P in place of one Si atom 0.4 Å below the Sc-terminated ScSi(010) surface, axes c < a < b; rev-vdW-DF2 (remark: this method missed its lab check on pure metals); E_form(P_Si) with respect to PH₃(g) − 3/2 H₂(g) and solid Si -0.87 eV
Si-terminated C49-TiSi₂(021) with one Ti atom 1.0 Å below the surface replaced by Sb, axes a < c < b, Sb relaxes off the site; RPBE on rescaled rev-vdW-DF2 geometries (remark: the same calculation in rev-vdW-DF2 missed its lab check on pure metals; the real surface would probably be partly covered by its own adatoms; metastable, as the impurity lies lower away from the site); E_form(Sb_Ti) with respect to SbH₃(g) − 3/2 H₂(g) and solid Ti 1.23 eV
substitutional Nb on the Zr site in amorphous Zr₄₁Si₁₁N₄₈, arithmetic mean over sites; PBEsol on r²SCAN geometries (remark: not checked against measurements; a learned potential made the glass); substitutional defect formation energy (bulk Nb and bulk Zr reservoirs) 1.18 eV
Nb_Ni defect 1.6 Å beneath the Ni/Si-terminated (010) surface of NiSi, axes chosen so that b < a < c; rev-vdW-DF2 (remark: this method missed its lab check on pure metals; metastable, as a structure with a displaced host atom lies lower); Nb-on-Ni substitutional formation energy E_form with chemical potentials from the elemental solids (Ni ferromagnetic) 0.91 eV; E_segr from a like site at 5.0 Å depth to this site (negative if exothermic) -1.06 eV
substitutional Zr at a site 2.3 Å below the Pt(111) surface; rev-vdW-DF2 (remark: this method missed its lab check on pure metals); substitutional energy of Zr at the Pt site (μ_Zr and μ_Pt from the pure solids) -4.86 eV; E_segr from a like site at 4.6 Å depth to this site (negative if exothermic) -0.47 eV
Mn in place of one Ru atom 2.3 Å below the Ru(10-11) surface; rev-vdW-DF2 (remark: this method missed its lab check on pure metals); substitution energy relative to an isolated Mn atom and bulk Ru -4.02 eV; E_segr from a like site at 4.4 Å depth to this site (negative if exothermic) -0.14 eV
Zr in place of one Ti atom 2.2 Å below the TiN(100) surface; r²SCAN+rVV10 on rescaled rev-vdW-DF2 geometries (remark: the same calculation in rev-vdW-DF2 missed its lab check on pure metals); substitutional energy of Zr at the Ti site (μ_Zr and μ_Ti from the pure solids) 0.77 eV; E_segr from a like site at 4.2 Å depth to this site (negative if exothermic) 0.21 eV
La on Ru's site in amorphous Ru37Ta37N26, mean over sites; RPBE on r²SCAN geometries (remark: not checked against measurements; a learned potential made the glass; only 2 sites gave a value); substitutional defect formation energy (bulk La and bulk Ru reservoirs) 1.75 eV